[r2SCAN] CuAu-I GaAlAs2, potassium substituting for gallium, atomically ordered alloy (remark: this charge state isn't settled): Bader charge of the K atom in charge state +2 = 0.77 e, Bader charge of the K atom in charge state 0 = 0.74 e
[r2SCAN] MgAl2O4 spinel (Fd-3m), K on Mg's site: Bader charge of the K atom in charge state -1 = 0.78 e